## fluorite-type SrCl2, shear strain of +2.25% between the [110] and [001] directions
DFT (PBE) results
E_strained − E_unstrained: 0.402 meV/atom
shear stress: 0.193 GPa